Crystal  Case  Method  Remark  (+/0) defect level above the top of the valence band [eV]  (+/0) defect level below the bottom of the conduction band [eV]
antifluorite K2PtCl6  K interstitial  DD-RSH-CAM  further charges may be stable  3.72  1.00